1. (100)-(2×1) Si₀.₅Ge₀.₅ with one F on each dimer atom, etch step F(g) → F (on its neighbour Si), with none of the surface's bonds parted (the first reaction of F• near the Ge-Si back bond of (*Ge)(*Si)GeF2; once the site has reacted with 1 F2), near the site: one Si atom starts bonded to Si at 2.34, Si at 2.36, Si at 2.38, Ge at 2.40 Å, 1.22 nm² cell: HSE06-D3(BJ)//r2SCAN+rVV10 (remark: not checked against measurements; its electronic state is in doubt; one random arrangement of the alloy) energy of reaction, separated reactants to product -2.60 eV
2. Ti₃AlC(001)/monoclinic HfO₂(001)/Ti₃AlC(001), O atom (bonded to 2 Hf at 1.97 to 2.04 Å and 1 La at 2.41 Å; bonded to the added La; 2.7 Å into the monoclinic HfO2(001) from the electrode's outer plane) at La on Ti's site (0.5 Å outside the electrode's outer plane) in a stack: LAK ΔSCF on r2SCAN geometries (remark: atoms' shifts narrowly missed their lab check; one small model of the interface; atoms move off their sites; the stack's own moments are left out; the shift's zero is unsure by a few tenths of an eV) O 1s core-level binding-energy shift ΔEB from the mean peak position 3 to 5.5 Å from the metal in monoclinic HfO₂(001) with the defect absent -1.01 eV